Computed values

## Ge3Si (space group C2/m), (100) surface, 6.5 Å film, hydrogen-capped
DFT (r2SCAN) results
nucleus-to-nucleus film thickness excluding hydrogen atoms: 3.962 Å
shortest distance between non-H atoms: 2.344 Å

## (110)-oriented diamond-cubic Ge surface (space group Fd-3m), H-capped slab of thickness 10.2 Å
DFT (PBE) results
nucleus-to-nucleus film thickness excluding hydrogen atoms: 8.043 Å
shortest distance between non-H atoms: 2.470 Å

## (110)-oriented zincblende Si0.5Ge0.5 surface, H-capped slab of thickness 7.9 Å
DFT (PBE) results
nucleus-to-nucleus film thickness excluding hydrogen atoms: 5.869 Å
shortest distance between non-H atoms: 2.404 Å

## (0001)-oriented hexagonal diamond Sn surface, H-capped slab of thickness 7.7 Å
DFT (PBE) results
nucleus-to-nucleus film thickness excluding hydrogen atoms: 4.679 Å
shortest distance between non-H atoms: 2.855 Å

## (11-20)-oriented hexagonal diamond Si surface, H-capped slab of thickness 5.7 Å
DFT (PBEsol) results
nucleus-to-nucleus film thickness excluding hydrogen atoms: 3.798 Å
shortest distance between non-H atoms: 2.344 Å

## (10-10)-oriented 4H-SiC surface, H-capped slab of thickness 8.0 Å
DFT (PBEsol) results
nucleus-to-nucleus film thickness excluding hydrogen atoms: 7.096 Å
shortest distance between non-H atoms: 1.878 Å

## Si3GeSn2 (space group Imm2), (100) surface, 4.1 Å film, hydrogen-capped
DFT (PBEsol) results
nucleus-to-nucleus film thickness excluding hydrogen atoms: 2.342 Å
shortest distance between non-H atoms: 2.332 Å

## SnSi5 (space group Imm2), (010) surface, 5.9 Å film, hydrogen-capped
DFT (r2SCAN) results
nucleus-to-nucleus film thickness excluding hydrogen atoms: 4.175 Å
shortest distance between non-H atoms: 2.340 Å